First-principles data

HSE06 run on SiO2-on-silicon system with (110) substrate orientation, Si atom (bonded to 3 O at 1.62 to 1.63 Å and 1 Si at 2.55 Å; 1.3 Å from the defect's centre; 5.3 Å into the amorphous SiO2 from the interface) at an O vacancy (charge 0; 5.5 Å into the amorphous SiO2 from the interface) in a stack (remark: one small model of the interface) finished: intrinsic-atomic-orbital (IAO) charge of Si (ground state) = 1.43 e
HSE06 run on 4H-SiC/SiO2 heterostructure formed on the polar faces, Si atom (bonded to 3 O at 1.62 to 1.68 Å and 1 C at 1.85 Å; 2.6 Å from the defect's centre; 0.9 Å into the amorphous SiO2 from the interface at the C face (000-1) of 4H-SiC) at an O vacancy (charge -1; spin moment 1 μB; 1.7 Å into the amorphous SiO2 from the interface at the C face (000-1) of 4H-SiC) in a stack (remark: one small model of the interface) finished: intrinsic-atomic-orbital (IAO) charge of Si (ground state) = 1.60 e
HSE06 run on SiO2/relaxed Si0.75Ge0.25(001), Si atom (bonded to 2 O at 1.62 to 1.64 Å and 2 Si at 2.32 to 2.36 Å; 0.2 Å into the amorphous SiO2 from the interface) in a stack (remark: one small model of the interface; the alloy is an ordered stand-in) finished: intrinsic-atomic-orbital (IAO) charge of Si (ground state) = 0.97 e